{"formula": "Sb on the Si site at the (101) twin boundary in MnP-type NiSi", "case": "substituting on the most compressed Si site, one solute atom per 1.01 nm²", "xc": "r2SCAN", "remark": "not checked against measurements", "impurity segregation energy with respect to a substitutional lattice site in bulk NiSi (negative if bound) [eV]": 0.12}